K2 O4 Rb1 Ru1 (I4̄, No. 82) | DFT (r2SCAN) | me* (∥ ab) 4.3 m₀
C17H18FeO (P1) | r2SCAN+rVV10 | electron effective mass in a direction tilted 4 degrees from the a axis 8.4 m₀ | conduction-band effective mass 17° off the ac-plane normal 45 m₀
C₂H₁₀MoN₂O₁₀S₂ (C2/c, No. 15) | r2SCAN+U+rVV10 | effective electron mass at 4° to the c direction 4.8 m₀ | conduction-band effective mass along b 32 m₀ | CB effective mass me* at 4° from the a* direction 50 m₀
Nd1 Sb2 Se6 Tl3 (C2/m, No. 12) | r2SCAN+rVV10 | me* (7° from [101̄]) 0.12 m₀ | conduction-band effective mass along b 0.31 m₀ | me* (13° from [101]) 0.32 m₀
Ca1 Fe1 Mg14 O16 (P4/mmm, No. 123) | r2SCAN+U | electron effective mass me* along the c direction 29 m₀
LiMo3O4(PO4)3 (P-1) | r2SCAN+U | electron effective mass in a direction tilted 5 degrees from the a axis 3.2 m₀ | conduction-band effective mass 7° off the ac-plane normal 21 m₀
CaAgGaF6 (P-31c) | DFT (r2SCAN) | me* (∥ ab) 0.55 m₀ | electron effective mass me* along the c direction 0.57 m₀
Cl3 Cs2 I1 Sn1 (I4mm, No. 107) | r2SCAN+rVV10 | me* (∥ ab) 0.25 m₀ | electron effective mass me* along the c direction 4.0 m₀
Ba1 F6 Se1 (R3̄m, No. 166) | DFT (r2SCAN) | me* (∥ ab) 2.4 m₀ | electron effective mass me* along the c direction 1.2 m₀
Fr2 H4 Ni1 (P4₂/mnm, No. 136) | DFT (r2SCAN) | me* (∥ ab) 3.0 m₀ | electron effective mass me* along the c direction 0.88 m₀
Ca1 Mn2 O14 P4 (P1, No. 1) | r2SCAN+U | conduction-band effective mass along b 0.68 m₀ | me* (21° from [101̄]) 22 m₀
ordered Mg₀.₅Zn₀.₅Te (I4̄2d, No. 122) | r2SCAN+rVV10 | me* (∥ ab) 0.17 m₀ | electron effective mass me* along the c direction 0.17 m₀
C₁₅H₁₆INO₃ (P2₁, No. 4) | r2SCAN+rVV10 | conduction-band effective mass along b 4.4 m₀ | me* (3° from [101]) 8.5 m₀
C16H12CdO5 (P2/c) | r2SCAN+rVV10 | conduction-band effective mass along b 1.7 m₀ | electron effective mass me* along the c direction 3.8 m₀
CoPdCl4 (C2/c) | r2SCAN+U+rVV10 | electron effective mass in a direction tilted 7 degrees from the a axis 0.90 m₀ | conduction-band effective mass along b 5.5 m₀ | electron effective mass along a direction 7° from the reciprocal axis c* 7.6 m₀
Ag1 F4 Tl1 (Cmmm, No. 65) | DFT (r2SCAN) | electron effective mass along the a axis 0.52 m₀ | electron effective mass me* along the c direction 0.53 m₀ | conduction-band effective mass along b 0.63 m₀